When [Co(NH3)(H2O)5]3+ (solvent: water) (S = 0 state in an octahedral environment) is calculated with ωB97M-V/SMD//B3LYP-D4 with no outer waters, the Wiberg index of the cobalt–ammine bond is 0.54, the smallest Wiberg bond order among the Co–OH2 bonds is 0.29 and the maximum cobalt–water bond order (Wiberg) is 0.35.